{"formula": "YRuRh₂C", "sg": "P4/mmm", "xc": "r2SCAN", "shear modulus G [GPa]": 95.3, "elastic modulus (E) [GPa]": 250, "lateral contraction ratio ν": 0.31, "calculated density [g cm⁻³]": 9.51, "incompressibility K [GPa]": 218, "universal anisotropy": 0.43}
{"formula": "LaPdSnGe", "sg": "Cmcm", "xc": "r2SCAN", "Fermi-level DOS projected onto Ge 4p orbitals (per eV per Ge atom)": 0.30}
{"formula": "Cu3MgFe2O8", "sg": "R-3m", "xc": "r2SCAN+U", "magnitude of CQ(Mg) [MHz]": 1.53, "highest pure quadrupole resonance frequency of magnesium [MHz]": 0.460, "electric field gradient Vzz at Fe [×10²¹ V/m²]": 0.23, "EFG asymmetry parameter η at the Fe site": 0.00}
{"formula": "LiNbO3-type MgSnO₃", "xc": "r2SCAN shifted to the HSE06 gap", "static index of refraction (electronic only)": 1.87, "ε∞": 3.50, "refractive index n (λ = 589 nm)": 1.90, "double refraction at long wavelengths": 0.024, "birefringence Δn at 589 nm": 0.024, "νd": 36}
{"formula": "Sc₂PuI₆", "sg": "C2/m", "xc": "r2SCAN+rVV10", "volume [A^3/atom]": 34.9}
{"formula": "Cd₂MnI₆", "sg": "P-31m", "xc": "r2SCAN+U+rVV10 shifted to the HSE06 gap", "static index of refraction (electronic only)": 2.22, "ε∞": 4.91, "refractive index n (λ = 589 nm)": 2.32, "double refraction at long wavelengths": 0.042, "birefringence Δn at 589 nm": 0.050, "νd": 16}
{"formula": "ZrRhIr₂", "sg": "P4/mmm", "xc": "r2SCAN", "C_abs/V of a small sphere in water (400–700 nm) [μm²/μm³]": 10, "C_abs/V of a small sphere in water (700–1350 nm) [μm²/μm³]": 4.0}
{"formula": "FeIr", "sg": "I41/amd", "xc": "r2SCAN", "Fermi-level density of states g(EF) in the presence of SOC [per eV per atom]": 0.71, "cohesive energy including spin-orbit coupling [eV per atom]": 5.59}
{"formula": "KMnH₂BP₂O₉", "sg": "P2₁/c", "xc": "r2SCAN+U", "elastic modulus c46 [GPa]": -3.8}
{"formula": "Ag₆Te₂Se", "sg": "C2/c", "xc": "r2SCAN+rVV10", "shortest Ag–Se bond length [Å]": 2.61, "shortest Ag–Te bond length [Å]": 2.77, "nearest-neighbour spacing d(Ag–Ag) [Å]": 2.79}
{"formula": "RbCr₂SnO₈", "sg": "C2/m", "xc": "r2SCAN+U", "mean Bader effective charge QB of Rb [e]": 0.91, "mean Bader effective charge QB of Cr [e]": 2.18, "mean Bader effective charge QB of Sn [e]": 2.64, "mean Bader effective charge QB of O [e]": -0.99}
{"formula": "MgNiF₆", "sg": "R-3", "xc": "r2SCAN+U", "basal-plane hole effective mass [m₀]": 8.0, "effective hole mass along the crystallographic c axis [m₀]": 7.2}